Calculations on wurtzite Al0.75Sc0.25N with 12.5% B on the cation sublattice (zero stress, one Al30Sc12B6N48 special quasirandom structure (SQS)) with r²SCAN+rVV10 yield a mean Z* of N normal to the c axis of -2.71 e and an average cc component of the Born effective charge tensor of N of -2.90 e.

Calculations on wurtzite AlN with Be on 4.17% of the cation sites and Hf on 4.17% of the cation sites (stress-free, one quasi-random Al44Be2Hf2N48 cell) with r²SCAN+rVV10 yield a mean Z* of N normal to the c axis of -2.55 e and an average cc component of the Born effective charge tensor of N of -2.72 e.

Calculations on Zn/Nb co-substituted wurtzite GaN with cation-site fractions of 8.33% Zn and 4.17% Nb (zero stress, one Ga42Zn4Nb2N48 special quasirandom structure (SQS)) with r²SCAN+rVV10 yield a mean Z* of N normal to the c axis of -2.66 e and an average cc component of the Born effective charge tensor of N of -2.81 e.

With r²SCAN+rVV10, we obtain for wurtzite Al0.67Sc0.33N with 16.7% Y on the cation sublattice ((0001)-oriented film at -3% biaxial strain, single Al24Sc16Y8N48 special quasirandom structure) a mean Z* of N normal to the c axis of -2.90 e and an average cc component of the Born effective charge tensor of N of -2.98 e.

With r²SCAN+rVV10, we obtain for Ca/Hf co-substituted wurtzite AlN with cation-site fractions of 16.7% Ca and 16.7% Hf ((0001)-oriented film at -3% biaxial strain, single Al32Ca8Hf8N48 special quasirandom structure) a mean Z* of N normal to the c axis of -2.70 e and an average cc component of the Born effective charge tensor of N of -2.80 e.

Calculations on wurtzite AlN with Ca on 16.7% of the cation sites and Sn on 16.7% of the cation sites (stress-free, one quasi-random Al32Ca8Sn8N48 cell) with r²SCAN+rVV10 yield a mean Z* of N normal to the c axis of -2.62 e and an average cc component of the Born effective charge tensor of N of -2.72 e.

Calculations on wurtzite Al0.75Sc0.25N with 4.17% Gd on the cation sublattice (zero stress, one Al34Sc12Gd2N48 special quasirandom structure (SQS)) with r²SCAN+rVV10 yield a mean Z* of N normal to the c axis of -2.74 e and an average cc component of the Born effective charge tensor of N of -2.88 e.

Calculations on wurtzite Al0.67Sc0.33N with Ga on 8.33% of the cation sites ((0001) film at +1% biaxial strain, one quasi-random Al28Sc16Ga4N48 cell) with r²SCAN+rVV10 yield a mean Z* of N normal to the c axis of -2.76 e and an average cc component of the Born effective charge tensor of N of -2.96 e.